Formula & Symmetry & Functional & Remark & Average distance from the Au site to its 6 nearest neighbors [Å] \\
\hline
cubic Au$_2$Li & Fd-3m, no. 227 & PBEsol & doubtful & 2.709 \\
monoclinic ZrBi$_3$AuNa$_2$S$_8$ & C2/m, no. 12 & HSE06 & - & 2.907 \\